When AuSbTe in P3m1 is calculated with r2SCAN+rVV10, the interband contribution to ε2 at 3 eV is 6.7 and the interband contribution to ε2 at 5 eV is 2.9. When HfSb4Zr3 in R3 is calculated with r2SCAN meta-GGA, the interband contribution to ε2 at 0.5 eV is 22, the interband contribution to ε2 at 0.75 eV is 15, the interband contribution to ε2 at 1 eV is 17, the interband contribution to ε2 at 1.25 eV is 19, the interband contribution to ε2 at 1.5 eV is 19 and the interband contribution to ε2 at 2 eV is 17. When Rb3LiTl2F9 in P-3m1 is calculated with r2SCAN meta-GGA, the interband contribution to ε2 at 0.5 eV is 0.00, the interband contribution to ε2 at 0.75 eV is 0.00, the interband contribution to ε2 at 1 eV is 0.68, the interband contribution to ε2 at 1.25 eV is 2.0, the interband contribution to ε2 at 1.5 eV is 1.7 and the interband contribution to ε2 at 2 eV is 0.86. We ran r2SCAN meta-GGA on Hf2Ni7 in C2/m and found that its interband contribution to ε2 at 3 eV is 15 and its interband contribution to ε2 at 5 eV is 8.5. We ran r2SCAN+rVV10 on Sb2Se in P-3m1 and found that its interband contribution to ε2 at 0.5 eV is 30, its interband contribution to ε2 at 0.75 eV is 28, its interband contribution to ε2 at 1 eV is 22, its interband contribution to ε2 at 1.25 eV is 20, its interband contribution to ε2 at 1.5 eV is 24 and its interband contribution to ε2 at 2 eV is 37. When CuMg3Pd12 in P4/mmm is calculated with r2SCAN meta-GGA, the interband contribution to ε2 at 3 eV is 10 and the interband contribution to ε2 at 5 eV is 5.1. We ran r2SCAN meta-GGA on AsCoTe in Pmn2_1 and found that its interband contribution to ε2 at 0.5 eV is 0.36, its interband contribution to ε2 at 0.75 eV is 0.67, its interband contribution to ε2 at 1 eV is 3.6, its interband contribution to ε2 at 1.25 eV is 14, its interband contribution to ε2 at 1.5 eV is 19 and its interband contribution to ε2 at 2 eV is 23. When AgIn2Zn2 in P4/mbm is calculated with r2SCAN meta-GGA, the interband contribution to ε2 at 3 eV is 5.8 and the interband contribution to ε2 at 5 eV is 1.6.